According to LAK on r2SCAN geometries, a Zn atom (bonded to 4 O; 3.44 Å from the defect) at interstitial H (charge -1; as H on metal; nearest metals Zn at 1.7 Å, In at 1.9 Å, Ga at 3.1 Å, Ga at 3.4 Å and Zn at 3.4 Å) in low-density a-InGaZnO4 model with ρ = 5.53 g·cm⁻³ (remark: such values missed their lab check; a learned potential made the glass; usually not the lowest form at this charge) has a ⁶⁷Zn quadrupole coupling constant (C_Q) of 19.0 MHz.